| Crystal | Space group | Theory | r.m.s. amplitude of vibration of nickel parallel to the a axis at 298 K [Å] | rms displacement of Ni along the b axis at 298 K [Å] | r.m.s. amplitude of thermal vibration of Ni along the c-axis at T = 298 K [Å] | r.m.s. amplitude of vibration of oxygen parallel to the a axis at 298 K [Å] | rms displacement of O along the b axis at 298 K [Å] | r.m.s. amplitude of thermal vibration of O along the c-axis at T = 298 K [Å] |
|---|---|---|---|---|---|---|---|---|
| NiBiLa$_{2}$O$_{6}$ | #14 | r2SCAN+U | 0.070 | 0.072 | 0.070 | 0.095 | 0.095 | 0.098 |